Simulation summary

When magnesium and hafnium co-doped zinc blende AlN, 16.7 at.% Mg and 16.7 at.% Hf on the cation sublattice (zero external stress, random alloy modelled by one Al32Mg8Hf8N48 SQS) is calculated with r2SCAN+rVV10, the volume per cation is 22.97 Å^3.
When polar orthorhombic (Pca21) Hf0.5Zr0.5O2 with Cr on 6.25% of the cation sites and compensating vacancies on 1.56% of the O sites (stress-free, single Hf15Zr15Cr2O63 special quasirandom structure, collective polarization reversal through the Pbcm intermediate with oxygen crossing the cation planes) is calculated with r2SCAN+rVV10, the VTS per cation is 32.29 Å^3 and the calculated electronic band gap (at the transition state) is 1.7 eV.
We ran r2SCAN+rVV10 on cerium-doped HfO2 in the polar Pca2_1 phase, Ce on 6.25% of cation sites ((001) thin film under +2% biaxial strain, one quasirandom Hf30Ce2O64 supercell) and found that its volume per cation is 34.56 Å^3, its mean polar displacement of the anions from their fluorite sites is 0.259 Å and its (σxx + σyy)/2 with z along the plane normal, tensile positive is 8.5 GPa.
When wurtzite-structure AlN containing 4.17 at.% magnesium and 4.17 at.% germanium relative to total cations (zero external stress, random alloy modelled by one Al44Mg2Ge2N48 SQS) is calculated with r2SCAN+rVV10, the volume per cation is 20.95 Å^3, the unit-cell c/a ratio is 1.603 and the average internal structural parameter u is 0.3816.
We ran r2SCAN+rVV10 on lithium and scandium co-doped zinc blende ZnO, 25 at.% Li and 25 at.% Sc on the cation sublattice (zero external stress, random alloy modelled by one Zn24Li12Sc12O48 SQS) and found that its volume per cation is 23.86 Å^3.
When tin-doped HfO2 in the polar Pca2_1 phase, Sn on 6.25% of cation sites (no applied stress, one quasirandom Hf30Sn2O64 supercell, lowest-energy route found for polarity inversion of 32 f.u., path unconstrained) is calculated with r2SCAN+rVV10, the VTS per cation is 32.85 Å^3 and the calculated electronic band gap (at the transition state) is 4.5 eV.
When polar o-ZrO2 co-doped on the cation sublattice with Lu (12.5%) and Ta (12.5%) (zero external stress, random alloy modelled by one Zr24Lu4Ta4O64 SQS) is calculated with r2SCAN+rVV10, the volume per cation is 33.85 Å^3 and the mean polar displacement of the anions from their fluorite sites is 0.287 Å.
When polar orthorhombic (Pca21) HfO2 with uncompensated vacancies on 3.12% of the O sites ((111) film at -2% biaxial strain, Hf32O62 cell, uniform polarization reversal with oxygen crossing the cation planes, through Pbcm) is calculated with r2SCAN+rVV10, the VTS per cation is 31.49 Å^3 and the calculated electronic band gap (at the transition state) is 2.1 eV.
When antipolar Pbca-HfO2 with 3.12% of the host cations replaced by magnesium and 1.56% of the oxygen sites left vacant to compensate (εxx = εyy = -1% referred to the polar phase's (001) plane, this phase's own lowest-energy orientation, one SQS realization, Hf31MgO63) is calculated with r2SCAN+rVV10, the volume per cation is 32.61 Å^3 and the (σxx + σyy)/2 with z along the plane normal, tensile positive is -3.3 GPa.
When silicon-doped Hf0.5Zr0.5O2 in the polar Pca2_1 phase, Si on 6.25% of cation sites (uniform switching through the tetragonal structure, (111) film, ε_biax = 0%, one quasirandom Hf15Zr15Si2O64 cell) is calculated with r2SCAN+rVV10 (remark: the tetragonal structure is distorted), the VTS per cation is 33.54 Å^3 and the calculated electronic band gap (at the transition state) is 4.6 eV.
We ran r2SCAN+rVV10 on antipolar Pbca-ZrO2 with 3.12% of the host cations replaced by calcium and 1.56% of the oxygen sites left vacant to compensate (εxx = εyy = +2% referred to the polar phase's (111) plane, this phase's own lowest-energy orientation, one SQS realization, Zr31CaO63) and found that its volume per cation is 34.75 Å^3 and its (σxx + σyy)/2 with z along the plane normal, tensile positive is 7.6 GPa.
When wurtzite-structure Al0.67Sc0.33N containing 4.17 at.% magnesium and 4.17 at.% silicon relative to total cations (zero external stress, random alloy modelled by one Al28Sc16Si2Mg2N48 SQS) is calculated with r2SCAN+rVV10, the volume per cation is 23.09 Å^3, the unit-cell c/a ratio is 1.535 and the average internal structural parameter u is 0.3941.
We ran r2SCAN+rVV10 on wurtzite Al0.75Sc0.25N with Zn on 2.08% of the cation sites and O on 2.08% of the anion sites (no applied stress, one quasirandom Al35Sc12ZnN47O supercell, lowest-energy route found for polarity inversion of 48 f.u., path unconstrained) and found that its VTS per cation is 22.71 Å^3, its c/a ratio at the transition state is 1.538 and its calculated electronic band gap (at the transition state) is 3.0 eV.
We ran r2SCAN+rVV10 on polar orthorhombic (Pca21) ZrO2 with Y on 6.25% of the cation sites and compensating vacancies on 1.56% of the O sites (uniform switching through the tetragonal structure, (111) film, ε_biax = +2%, one quasirandom Zr30Y2O63 cell) (remark: the tetragonal structure is distorted) and found that its VTS per cation is 34.82 Å^3 and its calculated electronic band gap (at the transition state) is 4.0 eV.
We ran r2SCAN+rVV10 on tetragonal (P42/nmc) ZrO2:Dy with Dy at a cation-site fraction of 18.8% and compensating V_O at an O-site fraction of 4.69% (zero external stress, random alloy modelled by one Zr26Dy6O61 SQS) (remark: nearer to cubic than to tetragonal) and found that its volume per cation is 34.11 Å^3.
We ran r2SCAN+rVV10 on Ca-substituted m-phase Hf0.5Zr0.5O2 (P21/c) with a Ca cation fraction of 3.12% and a compensating O-vacancy fraction of 1.56% (εxx = εyy = +1% referred to the polar phase's (111) plane, this phase's own lowest-energy orientation, one SQS realization, Zr16Hf15CaO63) and found that its volume per cation is 33.29 Å^3 and its (σxx + σyy)/2 with z along the plane normal, tensile positive is -5.0 GPa.
We ran r2SCAN+rVV10 on germanium-doped Hf0.5Zr0.5O2 in the polar Pca2_1 phase, Ge on 6.25% of cation sites ((001) thin film under 0% biaxial strain, one quasirandom Hf15Zr15Ge2O64 supercell) and found that its volume per cation is 33.44 Å^3, its mean polar displacement of the anions from their fluorite sites is 0.240 Å and its (σxx + σyy)/2 with z along the plane normal, tensile positive is 0.1 GPa.
We ran r2SCAN+rVV10 on wurtzite AlN with 33.3% Yb on the cation sublattice (no applied stress, one quasirandom Al32Yb16N48 supercell, lowest-energy route found for polarity inversion of 48 f.u., path unconstrained) (remark: 4f levels left out) and found that its VTS per cation is 24.80 Å^3, its c/a ratio at the transition state is 1.543 and its calculated electronic band gap (at the transition state) is 3.2 eV.
We ran r2SCAN+rVV10 on polar orthorhombic (Pca21) HfO2 (-2% biaxially strained (111) film, homogeneous polarization reversal along the T-phase path) and found that its VTS per cation is 33.00 Å^3 and its calculated electronic band gap (at the transition state) is 5.3 eV.
When La,Ti-codoped polar orthorhombic (Pca2_1) Hf0.5Zr0.5O2 with La on 6.25% and Ti on 3.12% of the cation sites and compensating vacancies on 1.56% of the O sites (no applied stress, one quasirandom Zr15Hf14La2TiO63 supercell, lowest-energy route found for polarity inversion of 32 f.u., path unconstrained) is calculated with r2SCAN+rVV10, the VTS per cation is 34.15 Å^3 and the calculated electronic band gap (at the transition state) is 3.4 eV.
When wurtzite GaN with 8.33% La on the cation sublattice ((0001) thin film under -3% biaxial strain, one quasirandom Ga44La4N48 supercell) is calculated with r2SCAN+rVV10, the volume per cation is 23.00 Å^3, the unit-cell c/a ratio is 1.698, the average internal structural parameter u is 0.3698 and the (σxx + σyy)/2 with z along the plane normal, tensile positive is -12.1 GPa.
We ran r2SCAN+rVV10 on P42/nmc Hf0.5Zr0.5O2 containing 12.5 cation% Nb and compensating cation vacancies on 3.12% of the cation sites (zero external stress, random alloy modelled by one Zr14Hf13Nb4O64 SQS) (remark: the tetragonal cell is distorted, and is tetragonal only on average) and found that its volume per cation is 33.27 Å^3.
When cerium-doped ZrO2 in the polar Pca2_1 phase, Ce on 6.25% of cation sites (εxx = εyy = +2% referred to the polar phase's (111) plane, this phase's own lowest-energy orientation, one SQS realization, Zr30Ce2O64) is calculated with r2SCAN+rVV10, the volume per cation is 35.18 Å^3 and the (σxx + σyy)/2 with z along the plane normal, tensile positive is 6.3 GPa.
We ran r2SCAN+rVV10 on Gd,Ti-codoped polar orthorhombic (Pca2_1) HfO2 with Gd on 12.5% and Ti on 6.25% of the cation sites and compensating vacancies on 3.12% of the O sites (zero stress, single Hf26Gd4Ti2O62 SQS cell, homogeneous polarization switching with polar and spacer layers interchanged) (remark: the polar phase is strongly distorted; 4f levels left out) and found that its VTS per cation is 33.89 Å^3 and its calculated electronic band gap (at the transition state) is 3.3 eV.
When antipolar Pbca-Hf0.5Zr0.5O2 with 6.25% of the host cations replaced by scandium and 1.56% of the oxygen sites left vacant to compensate (εxx = εyy = +1% referred to the polar phase's (111) plane, this phase's own lowest-energy orientation, one SQS realization, Hf15Zr15Sc2O63) is calculated with r2SCAN+rVV10, the volume per cation is 33.74 Å^3 and the (σxx + σyy)/2 with z along the plane normal, tensile positive is 4.3 GPa.
When polar o-Hf0.5Zr0.5O2 co-doped on the cation sublattice with Al (3.12%) and Ta (3.12%) (0 GPa, one Hf15Zr15AlTaO64 quasirandom supercell, spatially uniform +P to −P switching, tetragonal pathway) is calculated with r2SCAN+rVV10, the VTS per cation is 33.47 Å^3 and the calculated electronic band gap (at the transition state) is 4.4 eV.
When yttrium- and hydrogen-doped tetragonal Hf0.5Zr0.5O2 (space group P42/nmc) with Y on 3.12% of the cation sites and H on 1.56% of the anion sites (zero external stress, random alloy modelled by one Zr16Hf15YO63H SQS) is calculated with r2SCAN+rVV10, the volume per cation is 33.38 Å^3.
We ran r2SCAN+rVV10 on wurtzite GaN with 33.3% In on the cation sublattice ((0001) thin film under 0% biaxial strain, one quasirandom Ga32In16N48 supercell) and found that its volume per cation is 25.15 Å^3, its unit-cell c/a ratio is 1.623, its average internal structural parameter u is 0.3776 and its (σxx + σyy)/2 with z along the plane normal, tensile positive is 0.0 GPa.
When polar orthorhombic (Pca21) ZrO2 with Ti on 6.25% of the cation sites (clamped to the polar phase's (001) plane at +3% biaxial strain, in its own lowest orientation, one quasi-random Zr30Ti2O64 cell) is calculated with r2SCAN+rVV10, the volume per cation is 34.94 Å^3 and the (σxx + σyy)/2 with z along the plane normal, tensile positive is 7.4 GPa.
When non-polar orthorhombic (Pbcn) HfO2 with Ce on 12.5% of the cation sites, with the dopants clustered on neighbouring sites (Hf28Ce4O64 supercell, cell shape and volume relaxed to zero stress) is calculated with r2SCAN+rVV10, the volume per cation is 36.91 Å^3.
We ran r2SCAN+rVV10 on polar orthorhombic (Pca21) ZrO2 with Fe on 12.5% of the cation sites and compensating vacancies on 3.12% of the O sites (zero stress, single Zr28Fe4O62 SQS cell, homogeneous polarization switching with polar and spacer layers interchanged) and found that its VTS per cation is 33.66 Å^3 and its calculated electronic band gap (at the transition state) is 1.9 eV.
When wurtzite GaN with 16.7% Lu on the cation sublattice ((0001) film biaxially strained by +2%, one Ga40Lu8N48 SQS, P reversal in 48 f.u., lowest path found, path unconstrained) is calculated with r2SCAN+rVV10, the VTS per cation is 24.88 Å^3, the c/a ratio at the transition state is 1.555 and the calculated electronic band gap (at the transition state) is 1.9 eV.